DFT results

- RuCuAl4 in P4/nmm, (100) surface, 8.3 Å thick film: GGA-PBE density of electronic states g(E) within roughly 0.2 eV on either side of the Fermi level 0.398 states/eV per atom
- LiPt in P-6m2, (11-20) surface, 8.3 Å thick film: GGA-PBE (remark: doubtful) density of electronic states g(E) within roughly 0.2 eV on either side of the Fermi level 0.546 states/eV per atom
- ordered Hf0.5Zr0.5N in P4/mmm, (110) surface, 4.5 Å thick film: GGA-PBEsol density of electronic states g(E) within roughly 0.2 eV on either side of the Fermi level 0.486 states/eV per atom
- BaNi2As2 in C2/m, (001) surface, 11.7 Å thick film: r²SCAN density of electronic states g(E) within roughly 0.2 eV on either side of the Fermi level 0.608 states/eV per atom
- ordered Sn0.5Si0.5, (100) film, thickness ~11 Å, In replacing the outermost Si atoms: PBE+rVV10L (remark: doubtful) density of electronic states g(E) within roughly 0.2 eV on either side of the Fermi level 0.484 states/eV per atom
- MnP-type NiSi: LDA density of electronic states g(E) within roughly 0.2 eV on either side of the Fermi level 0.290 states/eV per atom
- HfZrSiGe in Pmn21, (100) surface, 3.8 Å thick film: GGA-PBEsol density of electronic states g(E) within roughly 0.2 eV on either side of the Fermi level 0.660 states/eV per atom
- HfTaTe4 in P2/m, sheet, 2-layer stack: PBE+D3(BJ) density of electronic states g(E) within roughly 0.2 eV on either side of the Fermi level 0.516 states/eV per atom
- TiGeSi in C2/c, (001) surface, 6.5 Å thick film: GGA-PBEsol density of electronic states g(E) within roughly 0.2 eV on either side of the Fermi level 0.967 states/eV per atom
- MoGeSi in I4mm, (110) surface, 4.6 Å thick film: GGA-PBE density of electronic states g(E) within roughly 0.2 eV on either side of the Fermi level 0.747 states/eV per atom
- C40 NbSi2, (0001) surface, 10.9 Å thick film: r2SCAN+rVV10 density of electronic states g(E) within roughly 0.2 eV on either side of the Fermi level 0.699 states/eV per atom
- Fe2CoPt in Immm, (010) surface, 4.3 Å thick film: LDA density of electronic states g(E) within roughly 0.2 eV on either side of the Fermi level 1.138 states/eV per atom, degree of spin polarisation around EF -60.61 %, largest single-site spin moment (m_max) 2.877 Bohr magnetons
- PtNiSi2 in Pmn21: revPBE density of electronic states g(E) within roughly 0.2 eV on either side of the Fermi level 0.253 states/eV per atom
- AuS, (10-10) film, about 10 Å thick, with Se for the outermost S: GGA-PBEsol density of electronic states g(E) within roughly 0.2 eV on either side of the Fermi level 0.807 states/eV per atom
- HfNi2Si2 in I4/mmm, (100) surface, 5.6 Å thick film: GGA-PBE density of electronic states g(E) within roughly 0.2 eV on either side of the Fermi level 0.773 states/eV per atom
- HfN in P63/mmc, (10-10) surface, 13.6 Å thick film: GGA-PBE density of electronic states g(E) within roughly 0.2 eV on either side of the Fermi level 0.337 states/eV per atom
- PtPdGeSi in P21/m, (010) surface, 5.4 Å thick film: RPBE density of electronic states g(E) within roughly 0.2 eV on either side of the Fermi level 0.476 states/eV per atom
- bcc K: GGA-PBEsol density of electronic states g(E) within roughly 0.2 eV on either side of the Fermi level 0.725 states/eV per atom, mean Fermi speed 8.382 10⁵ m/s
- Li4Mg2AuGa in R3m, (11-20) surface, 9.2 Å thick film: RPBE+D3 (remark: doubtful) density of electronic states g(E) within roughly 0.2 eV on either side of the Fermi level 0.416 states/eV per atom
- Ta2NbC3 in I4/mmm: PW91 density of electronic states g(E) within roughly 0.2 eV on either side of the Fermi level 0.279 states/eV per atom
- CoCuAl in F-43m, (110) surface, 5.8 Å film: optB86b-vdW density of electronic states g(E) within roughly 0.2 eV on either side of the Fermi level 1.235 states/eV per atom
- MgZrSb2 in R-3m: GGA-PBEsol density of electronic states g(E) within roughly 0.2 eV on either side of the Fermi level 0.367 states/eV per atom, mean Fermi speed 5.536 10⁵ m/s
- Ti2CSi in P21/m, (100) surface, 9.3 Å thick film: GGA-PBE density of electronic states g(E) within roughly 0.2 eV on either side of the Fermi level 0.774 states/eV per atom
- LuVS6 in Pm, sheet, 2-layer stack: vdW-DF-cx density of electronic states g(E) within roughly 0.2 eV on either side of the Fermi level 0.287 states/eV per atom
- Nb2GaC in P63/mmc: LDA density of electronic states g(E) within roughly 0.2 eV on either side of the Fermi level 0.415 states/eV per atom
- Co2ZrSi2 in I4/mmm, (100) surface, 5.6 Å thick film: GGA-PBEsol density of electronic states g(E) within roughly 0.2 eV on either side of the Fermi level 1.072 states/eV per atom
- LaRhGe3 in I4mm: GGA-PBE density of electronic states g(E) within roughly 0.2 eV on either side of the Fermi level 0.343 states/eV per atom
- SnSiS2Te2 in Pm, sheet, 3-layer stack: r2SCAN+rVV10 density of electronic states g(E) within roughly 0.2 eV on either side of the Fermi level 0.334 states/eV per atom
- ordered MoS0.75Te1.25 in Pm, sheet, 1 monolayer: LDA density of electronic states g(E) within roughly 0.2 eV on either side of the Fermi level 0.348 states/eV per atom
- In4Sn in C2/m, (010) surface, 7.1 Å thick film: LDA density of electronic states g(E) within roughly 0.2 eV on either side of the Fermi level 0.596 states/eV per atom
- AlB2-type MgB2, (11-20) surface, 7.7 Å thick film: r²SCAN density of electronic states g(E) within roughly 0.2 eV on either side of the Fermi level 0.311 states/eV per atom
- Ta6Mo in C2/m, (001) surface, 14.5 Å thick film: RPBE density of electronic states g(E) within roughly 0.2 eV on either side of the Fermi level 1.055 states/eV per atom